Simulation summary

We ran r²SCAN on K2WO3S (C2/m) and found that its density ρ is 3.95 g/cm3, its energy above the lowest-energy combination of other phases is -11 meV atom⁻¹ and its cohesive energy per atom is 5.10 eV per atom.
When Pb2AlF4 (I4/mmm) is calculated with r²SCAN, the magnetization M is 0.00 Bohr magnetons per atom.
When K3Mn2Si2O8 (P2) is calculated with GGA-PBE, the maximum local moment m_max is 3.86 μ_B, the saturation magnetic polarisation J_s is 0.00 T and the energetic preference for ferromagnetism over the lowest-lying alternative ordering is -7 meV per magnetic atom.
We ran r²SCAN on Hf2IrCu (Fm-3m) and found that its computed bandgap is 0.00 eV.